First-principles data

* layered hexagonal MgMoN₂, under biaxial strain of +4.5% in the (101̄0) plane, other dimensions fixed: r2SCAN+D3(BJ) (remark: without LO-TO splitting) top optical phonon 727 cm-1
* Rb₃AlH₆ (Fm3̄m): TASK hole mass (harmonic mean over directions) 1.939 m_e
* ZnInAlSe₄ (I4̄): hybrid DFT (HSE06) highest zone-centre vibration of the computed cell 366.9 cm⁻¹
* ZnIn₃PTe₃Se (P1): BEEF-vdW energy of formation -0.38 eV/atom
* Ga₂AlAs₃ (Pmm2): DFT (PBEsol) energy of formation -0.35 eV/atom
* Pd₂In (P1̄): hybrid DFT (HSE06) volume 16.5 Å³/atom
* FeTe5 (C2/m): hybrid DFT (HSE06) (remark: doubtful) density of states within about 0.4 eV of the Fermi level 0.296 states/eV per atom, largest spin moment on one atom 3.492 μB
* Ti₆SnPb (Amm2): DFT (r2SCAN) energy of formation -0.23 eV/atom
* SrCaNb2N2O4 (I4mm): MS1 calculated band gap 2.33 eV
* MgCd₃HgSeTe₄ (Cm): vdW-DF-cx volume 33.0 Å³/atom
* Zr₄AlAsN₂ (P6̄m2): PET-MAD-S 1.6 (machine-learned potential) lowest optical phonon at the zone centre (negative if imaginary) 92.96 cm⁻¹
* Sr2Hf3O8 (C2/m), at 4.5 GPa: DFT (r2SCAN) static permittivity 13.1
* InBiO₂ (R3̄m): DFT (LDA) (remark: without LO-TO splitting) top optical phonon 522 cm-1
* SiF₄ (tetrafluorosilane) (I4̄3m), under 6 GPa pressure: r2SCAN+D3(BJ) lattice constant a 4.894 Å, density 2.949 g/cm³, mean distance to the nearest neighbour 1.555 Å; vs expt.: SiF4 (cubic, I-43m) at ambient pressure: density 2.12 g/cm³
* YAuZnAl₂ (I4mm): DFT (PBEsol) volume 18.6 Å³/atom
* Cs₂Sb₂OTe₃ (P1): DFT (r2SCAN) mean electron mass 1.23 m_e
* HfZrTi2Nb2N6 (Amm2): SevenNet-l3i5 (machine-learned potential) bulk modulus 270 GPa
* LaYRu₂Co₂B₄ (C222), uniaxial strain ε = -0.75% along [100]: DFT (r2SCAN) lowest optical phonon at the zone centre (negative if imaginary) 108.8 cm⁻¹
* B3 beryllium telluride, uniaxial strain ε = +0.5% along [001]: DFT (r2SCAN) mean lattice thermal conductivity at 300 K 77.62 W/(m K), lattice thermal conductivity across the c axis at 300 K 77.96 W/(m K), lattice thermal conductivity along the c axis at 300 K 76.94 W/(m K), mean lattice thermal conductivity at 300 K with a single isotope of each element 154.5 W/(m K)
* Sn₄GeSi₃ (R3m): optB86b-vdW (remark: doubtful) density of states within about 0.2 eV of the Fermi level 0.211 states/eV per atom
* Ba₂SiSe₅ (Cm): DFT (PBEsol) energy of formation -1.22 eV/atom
* HfZr3Nb2N6 (P-6m2): hybrid DFT (HSE06) (remark: without LO-TO splitting) top optical phonon 670 cm-1
* GaIn₄As₃P₂ (R3m): PET-MAD-S 1.6 (machine-learned potential) volume 26.2 Å³/atom
* LiLu₂AuO₂Te₂ (P4̄m2): DFT (r2SCAN) density 9.138 g/cm³, mean distance to the nearest neighbour 2.518 Å, lattice constant a 3.963 Å, lattice constant c 9.729 Å, mean distance from the Lu site to its 4 nearest neighbours 2.229 Å
* Y₃Ni₂CuAl₃ (P6̄2m): DFT (r2SCAN) phonon-limited resistivity at 300 K 29.7 μΩ cm
* RhCu₂Ga (P4/mmm): DFT (r2SCAN) density of states within about 0.2 eV of the Fermi level 0.213 states/eV per atom, mean Fermi velocity 7.040 10⁵ m/s, Drude plasma energy (mean over directions) 5.004 eV, Drude plasma energy (in the basal plane) 5.591 eV, Drude plasma energy (along c) 3.550 eV, resistivity times mean free path, ρλ (mean over directions) 15.51 10⁻¹⁶ Ω m²
* NiCd (Pnma): DFT (r2SCAN) density 9.591 g/cm³, mean distance to the nearest neighbour 2.643 Å, lattice constant a 5.017 Å, lattice constant b 4.382 Å, lattice constant c 5.390 Å, mean distance from the Ni site to its 12 nearest neighbours 2.750 Å
* MgCd₂Zn₂S₅ (Imm2): DFT (LDA) calculated smallest direct gap 1.440 eV
* AuBiOTe (P4/nmm): HISS+SOC calculated smallest direct gap 0.440 eV
* Sb₂O₃ (diantimony trioxide) (P2₁/c), (010) in-plane biaxial strain of -2.4%: evGW0@r2SCAN calculated smallest direct gap 3.682 eV; vs expt.: unstrained Sb2O3 (orthorhombic, Pccn): optical gap 3.3 eV
* MnAgGa (P6₃/mmc), fixed MnCuGa cell: DFT (PBEsol) (remark: without LO-TO splitting) top optical phonon 314 cm-1
* Ti₄InSnC₂ (P6̄m2), fixed Ti₄InAlC₂ cell: DFT (PBEsol) resistivity from phonons at 300 K (in the basal plane) 12.94 μΩ cm, resistivity from phonons at 300 K (along c) 36.16 μΩ cm, electron-phonon coupling constant λ 0.188, electrons' mean free path at 300 K 11.56 nm